First-principles data

Within rev-vdW-DF2, Ta(NH)F$_{2}$* dissociation to TaNF$_{2}$* + H* over ε-TaN(10$\bar{1}$1) with N termination is found to have a r(N···H) of the scissile bond in the transition structure of 1.38 Å, a magnitude of the imaginary vibrational wavenumber at the saddle point, slab kept rigid of 1417 cm⁻¹, a transition-state net Bader charge of the adsorbate of -0.57 e and a zero-point energy contribution to the forward activation barrier of -0.18 eV. the reaction NH3* + O* → NH2* + OH* on Mo/N-terminated β-Mo2N(001) was studied in rev-vdW-DF2, where its r(N···H) of the scissile bond in the transition structure equals 1.38 Å, its H-O bond length in the transition state (forming bond) equals 1.16 Å, its magnitude of the imaginary vibrational wavenumber at the saddle point, slab kept rigid equals 836 cm⁻¹, its transition-state net Bader charge of the adsorbate equals -1.03 e and its zero-point energy contribution to the forward activation barrier equals -0.12 eV. Within rev-vdW-DF2, the elementary step *Ti(NH$_{2}$)Br$_{3}$ → *Ti(HBr)(NH)Br$_{2}$ on the N/Ti-terminated (100) surface of TiN is found to have a r(N···H) of the scissile bond in the transition structure of 2.51 Å, a Br-H bond length in the transition state (forming bond) of 1.44 Å, a magnitude of the imaginary vibrational wavenumber at the saddle point, slab kept rigid of 197 cm⁻¹, a transition-state net Bader charge of the adsorbate of -0.55 e and a zero-point energy contribution to the forward activation barrier of -0.19 eV.